the second transition state in the aqueous cleavage of the Sn-O bond of Sn(CH3)(OH)2-OSn(OH)2CH3 (a cluster model of a tin-oxo resist) by HBr (3 further explicit waters, etchant at 1 mol/L, its parts already together, a path on which the metal first binds the new group; at this point: Sn-O breaks) was studied in B3LYP-D4/C-PCM, where its tin–oxygen separation along the bond to the leaving group equals 3.077 Å and its magnitude of the imaginary wavenumber equals 50 1/cm.
Sn(CH3)4 + CH3OH → Sn(CH3O)(CH3)3 + CH4 (gas-phase protonolysis) was studied in ωB97X-D3(BJ), where its new Sn–O bond length in the first product equals 1.98 Å, its Mayer bond order of the new Sn-O bond in the first product equals 0.82, its Hirshfeld charge q(Sn) in the first product equals 0.59 e, its d(H–C) of the new bond in the second product equals 1.10 Å and its Mayer bond order between the newly bonded H and C atoms in the second product equals 1.00.
the transition state in the aqueous cleavage of the Sn-O bond of Sn(OH)F2-OSn(OH)3 (a cluster model of SnO2) by acid hydrolysis with H3O⁺ (3 further explicit waters, etchant at 1 mol/L, hydrolysis; at this point: Sn-O breaks) was studied in B3LYP-D4/C-PCM, where its tin–oxygen separation along the bond to the leaving group equals 3.218 Å and its magnitude of the imaginary wavenumber equals 53 1/cm.